Calculated properties

With rigid-ion Morse (force field), we obtain for Ba2ZrSnO6 (Fm-3m) (uniaxial strain ε = -1.5% along [111]) a strain energy of 2.341 meV/atom and a uniaxial stress (+ tensile, − compressive) of -3.469 GPa.
With vdW-DF-cx, we obtain for tungsten(IV) sulfide (P6_3/mmc) ((0001) plane strained biaxially by +2%) a strain energy of 12.62 meV/atom and an average in-plane normal stress (+ tensile, − compressive) of 5.552 GPa.
With DFT (PBE), we obtain for In4Al3P3As4 (R3m) ((0001) plane strained biaxially by -0.5%) a strain energy of 0.519 meV/atom and an average in-plane normal stress (+ tensile, − compressive) of -0.660 GPa.
Calculations on NaBiH6 (R-3) ((0001) plane strained biaxially by -1.5%) with MACE-MPA-0 (machine-learned potential) yield a strain energy of 0.282 meV/atom and an average in-plane normal stress (+ tensile, − compressive) of -0.194 GPa.
Calculations on ordered InP0.5As0.5 (P-4m2) (uniaxial strain ε = +1.5% along [001]) with r2SCAN meta-GGA yield a strain energy of 1.011 meV/atom and a uniaxial stress (+ tensile, − compressive) of 0.870 GPa.
With DFT (PBE), we obtain for Ba3SnTi2O9 (P4/mmm) (uniaxial strain ε = -0.8% along [001]) a strain energy of 0.664 meV/atom and a uniaxial stress (+ tensile, − compressive) of -1.829 GPa.
With PET-MAD-S 1.6 (machine-learned potential), we obtain for GeSi3C3Sn (Pmm2) (+3% uniaxial strain along [100]) a strain energy of 9.771 meV/atom and a uniaxial stress (+ tensile, − compressive) of 7.401 GPa.
Calculations on YSc3Al2N6 (C2) (-1% biaxial strain in the (001) plane) with MACE-MPA-0 (machine-learned potential) yield a strain energy of 3.311 meV/atom and an average in-plane normal stress (+ tensile, − compressive) of -4.875 GPa.
With DFT (PBEsol), we obtain for HfSn2GeO8 (Pmmm) ((100) plane strained biaxially by +1.6%) a strain energy of 5.851 meV/atom and an average in-plane normal stress (+ tensile, − compressive) of 4.899 GPa.
With PET-OMat-S (machine-learned potential), we obtain for lanthanum hexaboride (Pm-3m) (under +3% shear between [110] and [001]) a strain energy of 2.222 meV/atom and a shear stress τ of 2.365 GPa.
With MACE-MPA-0 (machine-learned potential), we obtain for chromium gallium carbide MAX phase (+3% [1-100] uniaxial strain, lateral dimensions fixed) a strain energy of 9.118 meV/atom and a uniaxial stress (+ tensile, − compressive) of 8.289 GPa.
Calculations on a 2D slab of Si3C5 (in-plane strain: +1.6%, biaxial) with DFT (PBEsol) yield a strain energy of 8.358 meV/atom and an average in-plane stress (tensile positive) of 4.381 N/m.